DFT results

| formula | theory | remark | energy of the doublet relative to the quartet [kJ/mol] |
|---|---|---|---|
| gaseous Co(OAc)2 | ωB97M-V//PBE0-D3(BJ) | - | 45.3 |
| gaseous Co(NHSi(NH2)3)Cp | ωB97M-V//ωB97X-D3(BJ) | a ground state's spin is unsure | 8.6 |